## SrCaFe2O6 (P4/mmm)
PBE results
lattice constant a: 5.387 Å
lattice constant c: 3.812 Å
density: 5.034 g/cm³
mean distance to the nearest neighbour: 2.061 Å

## TaNbO5 (Pmm2)
PBEsol results
lattice constant a: 3.832 Å
lattice constant b: 12.96 Å
lattice constant c: 3.902 Å
density: 6.066 g/cm³
mean distance to the nearest neighbour: 1.887 Å